First-principles data

Within PBEsol on HSE06 geometries, the Si-vacancy pair (Si_{Hf}–v_{Hf}) in baddeleyite-type hafnium oxide (charge -3, spin 1/2, about C1 symmetry, nucleus: O with 4 Hf at 2.13 to 2.24 Å, 2.75 Å from the atom with the most spin) is found to have an isotropic ¹⁷O hyperfine coupling a of -1.93 MHz, an axial ¹⁷O hyperfine coupling b (A∥ = a + 2b) of -3.65 MHz, a quadrupole coupling eQVzz/h of ¹⁷O of -0.56 MHz and a net spin on the atom (in its Voronoi cell) of 0.021 electrons.
Ir on the Si site (Ir_{Si}) in α-quartz silica (charge 0, spin 3/2, about C1 symmetry, nucleus: O with 2 Si at 1.60 to 1.61 Å, 4.1 Å from the atom with the most spin) was studied in r2SCAN on HSE06 geometries (remark: in a test radical the isotropic part was over 25% off the all-electron value), where its isotropic ¹⁷O hyperfine coupling a equals -1.41 MHz and its axial ¹⁷O hyperfine coupling b (A∥ = a + 2b) equals -0.87 MHz.
Within PBEsol on HSE06 geometries, the Mg-vacancy pair (Mg_{Al}–v_{Al}) in α-alumina (charge -1, spin 1/2, about C1 symmetry, nucleus: O with 4 Al at 1.85 to 2.08 Å, 2.28 Å from the atom with the most spin) (remark: the ground state is unsure) is found to have an isotropic ¹⁷O hyperfine coupling a of -24.7 MHz, an axial ¹⁷O hyperfine coupling b (A∥ = a + 2b) of -24.3 MHz, a quadrupole coupling eQVzz/h of ¹⁷O of 3.26 MHz and a net spin on the atom (in its Voronoi cell) of 0.149 electrons.